Calculated properties

Compound & Theory & Energy from the start [eV] \\
\hline
Si: silicon with 1 B and 1 Sb added, and 4 Si removed, structure 533a60 & r2SCAN & -2.15 \\